Simulation summary

r2SCAN on HSE06 geometries gives N_O–Al_Hf in HfO2 [#29] (charge -1, spin 1/2, on the O site with 3 Hf at a mean 2.10 Å, about C1 symmetry, nucleus: O with 3 Hf at 2.02 to 2.10 Å, 2.9 Å from the atom with the most spin) (remark: the electron may be partly the host's own; the sign means little, as η is near 1) a ¹⁷O quadrupole coupling constant of -1.02 MHz.
r2SCAN on HSE06 geometries predicts that the Mg_Al defect in θ-Al2O3 (charge +1, spin 1, on the Al site with 6 O at a mean 1.93 Å, about Cs symmetry, nucleus: O with 2 Al at 1.83 to 1.97 Å and 1 Mg at 2.11 Å, with the most spin, mean of 2 alike) has a ¹⁷O quadrupole coupling constant of -10.0 MHz and a spin density integrated over the atom's Voronoi cell of 0.623 electrons.